sapphire (aluminum oxide), Zn(Al)–La(Al) pair, charge 0, spin 1/2, about C1 symmetry, nucleus: Al with 6 O at 1.85 to 1.96 Å, 1.9 Å from the atom with the most spin / DD-PBE0 on HSE06 geometries (remark: the isotropic part lacks core polarization) / a_iso(²⁷Al) -12.4 MHz / b(²⁷Al) = (A_∥ − A_iso)/2 2.05 MHz